Calculated properties

Compound & Space group & System & Method & Remark & Result \\
\hline
amorphous In-Ga oxide (In:Ga = 3:1) & - & Ga atom (bonded to 4 O; 3.77 Å from the defect) at an O vacancy (charge +2; the missing O was bonded to 3 In and 1 Ga; nearest metals In at 2.1 Å, Ga at 2.4 Å, In at 2.5 Å, In at 2.7 Å and Ga at 3.3 Å) & LAK on r2SCAN geometries & such values missed their lab check; a learned potential made the glass; the sign means little, as η is near 1 & quadrupole coupling C_Q of ⁷¹Ga -5.9 MHz \\
Bi_n cluster (n = 2) adsorbed on a 1T-phase PtSe₂ monolayer & - & most stable horizontal arrangement & r2SCAN+rVV10 & - & shortest Bi-Bi distance within the cluster 2.76 Å; shortest distance to a surface Se atom 2.78 Å; net Bader charge on the cluster 0.41 e; net Hirshfeld spin moment on the cluster 0.0 μB; adhesion energy against the free cluster frozen in this shape (positive if bound) 0.69 eV \\
Si-H bond of Si(SiH₃)(OH)₂-H, a model cluster for silicon, oxidized by aqueous peroxyacetic acid in the presence of HF & - & +3 explicit H2O, [preassociated etchant] = 1 M, stepwise oxidation & LC-ωPBE-D3(BJ)/SMD//B3LYP-D4 & this method missed its lab check & Gibbs energy of the reactant complex relative to the separated reactants (25 °C) 13.8 kJ/mol; Gibbs energy of the first transition state relative to the separated reactants (Si-O forms and 3 H transfers, 25 °C) 61.8 kJ/mol; Gibbs energy of the intermediate relative to the separated reactants (adduct, 25 °C) 46.0 kJ/mol; Gibbs energy of the second transition state relative to the separated reactants (H-O forms, Si-H breaks, O-O breaks and 4 H transfers, 25 °C) 116.4 kJ/mol; Gibbs energy of the product complex relative to the separated reactants (25 °C) -464.5 kJ/mol \\
adsorbed Al(CH₃)ClI → adsorbed Al(CH₃)I + adsorbed Cl on η2-CuAl(001) with Al/Cu termination, lattice axes labelled so that b < c < a & - & - & r2SCAN+rVV10//rev-vdW-DF2 & this method puts whole depositions too far uphill & reaction energy (each species adsorbed separately) 0.40 eV \\
atomic F adsorbed on Si-terminated tetragonal WSi2(112) precovered with 9.6 F per nm² & - & 1.24 nm² cell & rev-vdW-DF2 & the surface itself rearranges; may include a further rebuilding of the surface & shortest bond from adsorbate F to surface Si 1.61 Å \\
Cl at an interstitial site in amorphous Ga-Zn oxide (Ga:Zn = 1:5 at. ratio) & - & site where it sits as a chloride ion in charge state -1, Cl bonded to two Zn atoms at 2.35 and 2.47 Å, E_F at the CBM, relative to ½Cl₂ & HISS & a learned potential made the glass; not checked against measurements; one site in one model; includes a lasting rearrangement of the glass & formation energy (charge -1) -1.11 eV \\
cubic gallium antimonide (GaSb) & No. 216 & recoil event initiated on the gallium sublattice, 7.57 eV transferred to an atom coordinated to 4 Sb, single event, 144 atoms per cell, 0 K, initial momentum along [-1 1 0.2], 43° off the direction to a bonded atom, Ga lying 4.3 Å downrange at a lateral offset of 0.6 Å & r2SCAN molecular dynamics & - & kinetic energy of the struck atom (at 650.42 fs) 0.06 eV \\
oxygen-assisted abstraction RuCl₂(CO)₃* + O* → RuCl₂(CO)₂* + CO₂* on Ru(0001) precovered with 10.1 O per nm² & - & cell cross-section 1.59 nm^2 & rev-vdW-DF2 & the barrier may be too high, as the path starts above the reactants' lowest state; the barrier may be too low, as DFT didn't follow the whole path; a lower path may have been missed; DFT didn't follow the whole path & Ru-C distance in the transition state (breaking bond) 1.91 Å; C-O distance in the transition state (forming bond) 1.79 Å; magnitude of the transition state's imaginary frequency (rigid slab) 343 cm-1; net Bader charge on the adsorbate in the transition state -0.76 e; zero-point correction to the forward barrier -0.04 eV \\